## Cs2GeO2 (P-1)
r2SCAN+rVV10 results
density: 4.88 g/cm^3
decomposition energy ΔEd (compound minus competing phases): 61 meV per atom
cohesive energy per atom: 3.85 eV atom⁻¹

## La4Ir6O19 (I23)
PBEsol results
heat of formation: -1.78 eV atom⁻¹